Crystal; Symmetry; Case; Theory; Remark; Result; lab value
PbSnSeTe; P4/mmm; -2% biaxial strain in the (001) plane; PBEsol; -; strain normal to the (001) plane 0.196 %; -
fluorite-type CoSi₂; -; -; CHGNet 0.3.0 (machine-learned potential); -; lowest optical phonon at the zone centre (negative if imaginary) 56.80 cm⁻¹; -
HgZnS2; R3m; +3% biaxial strain in the (0001) plane; PET-OMat-S (machine-learned potential); -; "energy relative to the unstrained cell 13.20 meV/atom; mean in-plane stress, positive in tension 2.859 GPa"; -
ordered WS₀.₅Se₁.₅; P3m1, #156; -1% strain applied along the [11̄00] axis; GW (G0W0 from PBE); -; calculated band gap 1.19 eV; -
ordered Ta₀.₅Nb₀.₅C; P6̄, #174; -; PET-OMat-S (machine-learned potential); without LO-TO splitting; highest zone-center phonon frequency 759 cm-1; -
HfMoCN; P3m1; +4.5% shear strain between [11-20] and [0001]; MACE-MPA-0 (machine-learned potential); doubtful: it relaxed to a cell whose proportions differ from the given one's by over 8%; "energy relative to the unstrained cell 7.556 meV/atom; shear stress 4.912 GPa"; -
K-Co-Ga compound KCo₂Ga₉; P6/mmm, #191; -; LAK; -; density of states within about 0.4 eV of the Fermi level 0.219 states/eV per atom; -
Ge₂ZrSnO₆; R3m, #160; at 6 gigapascals; PBEsol; -; calculated band gap 2.33 eV; -
Mn3Sn; P63/mmc; no spin; PBEsol; -; "density of states within about 0.2 eV of the Fermi level 2.444 states/eV per atom; energy relative to the ferromagnetic start 233.6 meV per Mn atom"; -
ordered Cd₀.₂₅Zn₀.₅Hg₀.₂₅Se₀.₅Te₀.₅; Cmm2, #35; [010], [100] shear strain component = +2.25%; HSE06@PBE; -; calculated band gap 0.91 eV; -
Ru; -; -; PBEsol; -; bulk modulus 349 GPa; bulk modulus 320.8 GPa (300 K)
TiWO5; Pmn21; -1% biaxial strain in the (001) plane; HSEsol; -; calculated band gap 2.21 eV; -